Calculated properties

formula	system	functional	remark	thermodynamic transition level ε(+2/+1) referenced to the valence band maximum of monoclinic HfO2 [eV]
Si on Hf's site near the interface of monoclinic HfO2(001) on amorphous SiO2	5.8 Å into the monoclinic HfO2 from interface 1, at a site bonded to 7 O	TASK	one site in one model; a metastable level in HSE06; includes a wider rearrangement of the stack; involves a charge at which the stack's own anions bond to each other; its depth differs with its charge; the same calculation in HSE06 missed its lab check	0.66